At the HSE06 ΔSCF on r2SCAN geometries level, N_i in monoclinic zirconia (charge +1, atom: O with 1 N at 1.46 Å and 3 Zr at 2.15 to 2.39 Å, 1.5 Å from the defect) (remark: such values missed their lab check) shows an O 1s binding energy shift with respect to the corresponding site in the pristine bulk of 2.42 eV and an O 1s binding energy minus its site-averaged value in the defect-free lattice of 2.17 eV.

According to optB88-vdW//rev-vdW-DF2, SiF2CH3* → CH3* + SiF2* on Ru/Si-terminated RuSi(110) with the CsCl structure (remark: not checked against measurements) has a surface reaction energy ΔE, each adsorbate in its own cell of 0.62 eV.

At the RPBE//r2SCAN+rVV10 level, the reaction N(surface) + 2 H2O(g) → 2 O(surface) + NH3(g) + 1/2 H2(g) on TiN(100), starting from the clean surface, with 8.4 N per nm² each exchanged for 2 O (0.71 nm² surface cell) (remark: not checked against measurements; a rebuilt layer, which a real surface needn't reach) shows a mean energy change of the reaction on going from zero to this coverage of -1.94 eV and an avg. reaction energy, initial coverage 5.6 nm⁻², final coverage as stated of -2.50 eV.

According to scalar-relativistic r2SCAN, a free pair of neutral bromine and bismuth atoms (lowest-lying state found, measured from the free-atom dissociation limit) (remark: not checked against measurements; lacks spin-orbit coupling, which matters here) has an interatomic potential at 1.8 Å of 8.057 eV, an interatomic potential at 2 Å of 1.494 eV, an interatomic potential at 2.2 Å of -1.436 eV and an interatomic potential at 2.4 Å of -2.557 eV.